First-principles data

PBEsol ΔSCF on r2SCAN+rVV10 geometries predicts that a C atom (in C3H7Cl2Si; bonded to 2 H and 2 C) of the adsorbed product of the step Si-H* + Si(nPr)Cl3 → Si-Si(nPr)Cl2* + HCl on (2×1)-reconstructed Si(100) surface with each dimer atom capped by one H (coverage 0.85 per nm²) (remark: its lab check passed, but had no case like this; the product may have lower forms) has a core-level C 1s binding energy (from the vacuum level of the adsorbate-free surface, calibrated to one measured line) of 289.50 eV.